DFT results

AlPaBr8 (space group P1)
functional: r²SCAN
volume: 36.4 Å³/atom

Ta4CN3 (11-20) (space group P-6m2)
functional: r²SCAN
surface energy: 2.88 J/m2

Al15Mg6Li11As4Se8S20 (space group P-42m)
functional: r²SCAN
formation energy: -1.33 eV/atom

YKTe2 (space group R-3m)
functional: HSE06
theoretical least direct gap: 3.03 eV
theoretical band gap with spin-orbit coupling: 1.66 eV

BeGe2B2O8 (space group I41/acd)
functional: r²SCAN
hole self-trapping energy: 0.58 eV
depth of the self-trapped hole's level: 1.78 eV

Fe2Mn2Sr6O13 (space group Pc)
functional: r2SCAN+U
volume: 13.2 Å³/atom

WTaY5O12 (11-2) (space group C2)
functional: r²SCAN
surface energy: 1.07 J/m2

Na2BaTe2 (space group P-3m1), Sb on Te's site
functional: r2SCAN, against HSE06's band edges
defect's donor level, below the conduction-band bottom: 2.72 eV
dopant acceptor level above the valence-band top: 1.25 eV
defect's deepest level, from the nearer band edge: 1.25 eV

AlRu2FeSc2 (110) (space group Cmcm)
functional: r²SCAN
surface energy: 2.09 J/m2

ordered W0.6Mo0.4O3 (space group P21/m)
functional: r2SCAN+U+rVV10
density: 6.66 g/cm³
energy above competing phases: 57 meV/atom

Tl3SbTe3 (space group P213)
functional: r2SCAN+rVV10
density: 7.67 g/cm³
energy above competing phases: 17 meV/atom
cohesive energy: 2.76 eV/atom

Hf2AcN3 (space group P-3m1)
functional: r²SCAN
shear modulus: 142 GPa
Young's modulus: 341 GPa

IrSr3O6 (space group P21/c)
functional: r2SCAN+rVV10
elongation of the equilibrium shape: 1.02
share of the equilibrium shape on its main form of face: 21 %
mean surface energy of the equilibrium shape: 1.29 J/m²
formation energy of a 5 nm particle: -2.196 eV per atom
sphericity of the equilibrium shape: 0.95

Pb26CsSe26F (space group Fm-3m)
functional: r²SCAN
density: 7.90 g/cm³
energy above competing phases: 22 meV/atom
cohesive energy: 3.34 eV/atom

Mo2WK2O10 (space group P212121)
functional: r2SCAN+rVV10
surface energy of the lowest termination of the easiest face: 0.29 J/m²

RuAl6 (space group Cmcm), (111) surface, slab: large
functional: the study of adsorption in BEEF-vdW (on RPBE's structures)
spread of the adsorption energy of Cl over BEEF-vdW's ensemble: 0.19 eV
spread of the adsorption energy of OH over BEEF-vdW's ensemble: 0.29 eV
spread of the adsorption energy of Cl less that of OH over BEEF-vdW's ensemble: 0.13 eV

tetragonal AuCsI3 perovskite (110) (space group I4/mmm)
functional: r2SCAN+rVV10
surface energy: 0.25 J/m2

W10Ta5Rb4N20 (space group Pmm2)
functional: r2SCAN+rVV10
theoretical band gap: 0.00 eV

Co3Ni2O8 (space group C2/m)
functional: r²SCAN
density: 5.85 g/cm³
energy above competing phases: 27 meV/atom
cohesive energy: 4.71 eV/atom
states at Fermi level: 0.19 per eV per atom

BaCa3(O2)4 (space group P2/c)
functional: r²SCAN
bulk modulus: 92 GPa

Al2YCsSb2Te2 (0001) (space group P-3m1)
functional: band alignment in G0W0 (on r2SCAN's bands)
ionisation energy by G0W0: 2.06 eV
electron affinity by G0W0 at the most stable face: 0.46 eV

Hf26N35 (space group C2/m), (100) surface
functional: r²SCAN
work function: 4.93 eV

InTh2Sb (321) (space group Fm-3m)
functional: r2SCAN+rVV10
surface energy: 0.95 J/m2

Li4Mg24Zn8Hf3O40 (space group P1)
functional: r²SCAN
density: 5.04 g/cm³

GaSi3C3N (space group R3m)
functional: r2SCAN's harmonic phonons
zero-point shift of the gap at a fixed lattice, with r2SCAN's phonons: -229 meV
shift of the gap at 300 K at a fixed lattice, with r2SCAN's phonons: -262 meV

ordered CaMg0.5Cd0.5S2 (space group P4/mmm)
functional: DD-RSH-CAM with spin-orbit coupling
theoretical excess of the least direct gap over the band gap by DD-RSH-CAM: 0.28 eV

CaSr2ONH (space group Pnma)
functional: HSE06
volume: 17.4 Å³/atom

Na8Ta2WSe12 (space group Cc), (20-1) surface
functional: r2SCAN+rVV10
surface energy: 0.26 J/m2

SnZr3O8 (space group Cmm2)
functional: r²SCAN
formation energy: -3.22 eV/atom

La3GeTe2 (space group Fddd)
functional: r2SCAN+D4
shear modulus: 33 GPa
Young's modulus: 83 GPa

SrKSiTe3 (001) (space group Cmcm)
functional: r²SCAN
surface energy: 0.20 J/m2

Al11Pd8 (space group P3m1)
functional: r²SCAN
density: 6.06 g/cm³
energy above competing phases: 117 meV/atom
cohesive energy: 4.52 eV/atom
states at Fermi level: 0.27 per eV per atom